| compound | symmetry | case | method | result |
|---|---|---|---|---|
| KOsCl6 | R-3 | - | HSE06 | calculated minimum vertical gap between the valence and conduction bands 2.22 eV |
| YSnGeSi6O | R-3m, No. 166 | - | HSE06 | calculated VBM–CBM gap 0.00 eV |
| half-Heusler ZrCoBi | - | - | HSE06 | calculated minimum vertical gap between the valence and conduction bands 2.27 eV |
| ZnMn4N5 | I4/m, No. 87 | (110) surface | r2SCAN | surface energy per unit area 1.37 J/m2 |
| SrBi4Nb2O11Te | Pmc21 | - | r2SCAN | shear modulus G 45 GPa; Young's modulus E 109 GPa |
| PrCr2Si2C | P4/mmm | (102) surface | PBEsol | surface energy per unit area 2.02 J/m2 |
| CuTaS2 | R3m, No. 160 | - | r2SCAN | calculated minimum vertical gap between the valence and conduction bands 1.44 eV |
| IrBO3 | R-3c | - | r2SCAN | net spin moment 0.00 μB per atom |